Calculated properties

* Ta₃Ru₂Al (P4/mmm), (110) slab, t_film = 4.2 Å: r²SCAN+SOC DOS near EF (about ±0.2 eV) 0.982 states/eV per atom
* ZrNbCAs (P3̄m1), (112̄0) slab, t_film = 6.7 Å: HSE06 DOS near EF (about ±0.2 eV) 0.300 states/eV per atom
* LaCr2P2 (I4/mmm), (101) surface, 10.7 Å film: PBEsol (remark: doubtful) DOS near EF (about ±0.2 eV) 0.753 states/eV per atom, spin polarization near the Fermi level 7.72 %, maximum local spin moment 2.496 μB
* Zr4Sn2CN (P-3m1), (11-20) surface, 8.3 Å film: LDA DOS near EF (about ±0.2 eV) 0.525 states/eV per atom